First-principles data

formula & symmetry & case & theory & result \\
\hline
ScAuAgGa & - & (110) film, about 9 Å thick & BEEF-vdW & N(E) within ~0.2 eV of EF 0.550 states/eV per atom \\
Ba2LaTaO6 & R-3 & Mg substituting for Ta, 1 in 4 & r²SCAN+rVV10 & net spin magnetisation per cell 3 μ_B; largest local magnetic moment (spin contribution) 0.428 μ_B \\